Ga₄BN₄As (R3m), external pressure of 1 GPa
functional: r2SCAN+rVV10
change in volume: -1.181 %

Au9In3Bi2Sb (R3), at 4 GPa
functional: r2SCAN
change in volume: -4.514 %

Ti₂VSi₃C₆ (P3m1), external pressure of 8 GPa
functional: r2SCAN
change in volume: -3.713 %

rhombohedral S (R3̄), external pressure of 8 GPa
functional: HSE06+D3
change in volume: -31.44 %